HoNiPb₅ [Cm, No. 8] by DFT-r2SCAN → formation energy from the elements -0.18 eV atom⁻¹
HgZnSn2Sb4 [I-4], temperature: 300 by Boltzmann equation in PET-MAD, on a structure that the potential relaxed and DFT didn't (remark: without scattering by electrons) → isotropic average of the lattice thermal conductivity κl at 300 K from MLP-based BTE calculations 3.34 W/m·K, maximum directional lattice thermal conductivity κ_lat at T = 300 K (BTE with MLIP force constants) 3.43 W/m·K, κL along the lowest-κ direction at 300 K (MLIP, BTE) 3.16 W/m·K, ratio of maximum to minimum directional lattice thermal conductivity at 300 K from the Boltzmann transport equation with a machine learning interatomic potential 1.09, orientation-averaged phonon thermal conductivity at 300 K excluding phonon-isotope scattering (BTE with MLIP force constants) 3.37 W/m·K, MLIP lattice thermal conductivity in the a direction at 300 K from the phonon BTE 3.43 W/m·K